Simulation summary

With LAK with a full core hole on r2SCAN geometries, we obtain for an O atom (neighbours Zn at 2.01 Å (which has 4 O), Zn at 2.10 Å (4 O), In at 2.13 Å (4 O), In at 2.28 Å (6 O); 2.85 Å from the defect) at an O vacancy (charge 0; the missing O was bonded to 1 In, 1 Ga and 2 Zn; nearest metals Ga at 1.6 Å, Zn at 1.8 Å, In at 2.2 Å, Zn at 2.6 Å and Ga at 3.5 Å) in low-density amorphous structure of InGaZnO₄ at 5.53 grams per cubic centimetre (spectral broadening 1 eV, measured ZnO peak used as the energy calibration standard) (remark: not checked against measurements; a learned potential made the glass) a cross section at the 1st of 4 maxima in the O K-edge NEXAFS spectrum of 0.81 Mb, a cross section at the 2nd of 4 maxima in the O K-edge NEXAFS of 1.09 Mb, a σ_peak (O K-edge XAS, peak 3 of 4) of 0.69 Mb and a maximum cross-section of the 4th of 4 peaks in the O K-edge absorption spectrum of 0.42 Mb.
Calculations on an O atom (neighbours Ga at 1.81 Å (which has 4 O), Ga at 1.86 Å (5 O), Zn at 2.00 Å (4 O)) in amorphous gallium-zinc oxide (2:1 Ga:Zn) (defect-free quenched configuration #1, spectral broadening 1 eV, measured ZnO peak used as the energy calibration standard) with r2SCAN with half a core hole (remark: not checked against measurements; a learned potential made the glass) yield a cross section at the 1st of 3 maxima in the O K-edge NEXAFS spectrum of 1.23 Mb, a cross section at the 2nd of 3 maxima in the O K-edge NEXAFS of 0.70 Mb and a σ_peak (O K-edge XAS, peak 3 of 3) of 0.65 Mb.
With LAK with a full core hole on r2SCAN geometries, we obtain for an O atom (neighbours Zn at 1.91 Å (which has 4 O), Zn at 2.01 Å (5 O), Zn at 2.06 Å (4 O), In at 2.12 Å (6 O)) in amorphous indium-zinc oxide (1:2 In:Zn) (defect-free quenched configuration #7, spectral broadening 1 eV, measured ZnO peak used as the energy calibration standard) (remark: not checked against measurements; a learned potential made the glass) a cross section at the 1st of 5 maxima in the O K-edge NEXAFS spectrum of 0.83 Mb, a cross section at the 2nd of 5 maxima in the O K-edge NEXAFS of 0.74 Mb, a σ_peak (O K-edge XAS, peak 3 of 5) of 0.83 Mb, a maximum cross-section of the 4th of 5 peaks in the O K-edge absorption spectrum of 0.43 Mb and a maximum cross-section of the 5th of 5 peaks in the O K-edge absorption spectrum of 0.42 Mb.